Formula, Space group, System, Method, Remark, Result
hydroxylated m-HfO₂(-111) slab with 2.3 singly coordinated and 2.3 bridge-bonded OH groups per nm² of surface, -, "surface O atom (bonded to 3 Hf, and to Hf of the adsorbate; 1.3 Å below the adsorbate-free surface's top heavy atom) beside the adsorbed product of the step O-H* + HfCp(NMe2)3 → O-Hf(NMe2)3* + CpH, at a coverage of 0.76/nm²", r²SCAN+rVV10, the product may have lower forms, shortest bond length O-Hf 2.20 Å; longest bond length O-Hf 2.28 Å; bond length O-Hf (to the adsorbate) 2.19 Å
amorphous InGaZnO₄ quenched at 270 K/ps, -, "O atom (bonded to 2 In, 1 Ga and 1 Zn; to 2 In and 1 Zn without the defect; 3.31 Å from the defect) at interstitial H (charge -1; as a hydroxyl; nearest metals Zn at 2.4 Å, Zn at 2.4 Å, In at 2.5 Å, Ga at 2.6 Å and In at 2.6 Å)", r²SCAN, "such values missed their lab check; a learned potential made the glass; metals trap two of the electrons, and in HSE06 such forms are almost never as stable as charge +1", quadrupole coupling C_Q of ¹⁷O -1.23 MHz; field-gradient asymmetry η 0.72
interstitial H at the (10 -6 -4 1)/(8 -6 -2 -9) asymmetric grain boundary (70°) of hcp Ru, -, "stability rank 58 (of 112 sites, from the most stable down) by ML interatomic potential, 0.99 solute atoms per nm² of area", r²SCAN, it moved off that site as it relaxed, shortest H-Ru distance 1.83 Å; Bader charge of the H solute -0.20 e; Voronoi volume of the H solute 10.0 Å³
O in place of one Cu atom 5.4 Å below the Cu(100) surface, -, O relaxes off the site, RPBE on rescaled rev-vdW-DF2 geometries, the same calculation in rev-vdW-DF2 missed its lab check on pure metals, "substitution energy (O taken from gaseous H2O minus H2, Cu returned to solid Cu) 2.90 eV"
"SiO₂(101) (α-cristobalite, single SiOH: 4.9 nm⁻²)", -, "F atom (bonded to B; F-B 1.34 Å) of intact adsorbed BF3, at a coverage of 0.61/nm²", HSE06 ΔSCF on r²SCAN+rVV10 geometries, "its lab check passed, but had no case like this", "core-level F 1s binding energy (from the vacuum level of the adsorbate-free surface, calibrated to one measured line) 692.18 eV"
bixbyite In2O3, Ia-3, "Er on In's site, C2-symmetric In site, neutral", r²SCAN, -, displacement of Er from the lattice site 0.00 Å
ScCd₇, "Cmcm, #63", r2SCAN-optimized geometry with lattice parameters a < c < b, r²SCAN+SOC + Boltzmann transport with a constant relaxation time, the same calculation in r2SCAN missed its lab check on Hall coefficients for a constant mean free path; the mean Hall coefficient's sign depends on the scattering that is assumed, ordinary weak-field Hall coefficient at 295 K (negative if electron-like) (field along a) -2.31 ×10⁻¹⁰ m³/C; ordinary weak-field Hall coefficient at 295 K (negative if electron-like) (field along b) -3.10 ×10⁻¹⁰ m³/C; ordinary weak-field Hall coefficient at 295 K (negative if electron-like) (field along c) -4.14 ×10⁻¹⁰ m³/C; ordinary weak-field Hall coefficient at 295 K (negative if electron-like) (averaged over directions) -3.19 ×10⁻¹⁰ m³/C
an adlayer of N(CH3)2 on Mo(110), -, 1.12 nm² cell, rev-vdW-DF2, "the surface itself rearranges; a forced packing, past saturation", work function (7.1 per nm²) 2.89 eV; mean Bader charge per adsorbate (7.1 per nm²) -0.55 e